Computed values

Q: What does HSEsol give for CoF2 (space group P42/mnm)?
A: The lattice constant a is 4.649 Å and the lattice constant c is 3.150 Å.
In experiments on it, a = 4.699, c = 3.196 Å (rutile type).

Q: What does r2SCAN+rVV10 give for LiLuF4 (space group I41/a)?
A: The calculated least direct gap is 7.99 eV.
In experiments on it, the band gap is 10.4 eV (scheelite, single crystal).

Task: estimate the MS2 result for scheelite-type BaWO4 (space group I41/a).
Answer: isotropic shear modulus 24.9 GPa, isotropic Young's modulus 65.8 GPa, isotropic Poisson's ratio 0.322, elastic constant C11 95.9 GPa, elastic constant C12 55.8 GPa and elastic constant C13 43.4 GPa

Task: estimate the HSE06, corrected for spin-orbit coupling result for CePt (space group Cmcm).
Answer: energy of formation -1.27 eV/atom
As measured, CePt (Cmcm) has a formation enthalpy of -1.076 eV/atom (298 K, high temperature calorimetry).

Q: What does MS2 give for IrSi3 (space group P63mc)?
A: The net moment is 0.00 μB/atom.

Task: estimate the r2SCAN0 result for wurtzite-derived Zn2PN3.
Answer: volume 10.3 Å³/atom

Q: What does r2SCAN+D3 give for Cs3Nb2AsSe11 (space group Cc)?
A: The calculated band gap is 1.44 eV.

Q: What does HSE give for NaCrSi2O6 pyroxene?
A: The isotropic shear modulus is 80.3 GPa, the isotropic Young's modulus is 201 GPa, the isotropic Poisson's ratio is 0.248, the elastic constant C11 is 225 GPa, the elastic constant C12 is 92.9 GPa and the elastic constant C13 is 59.4 GPa.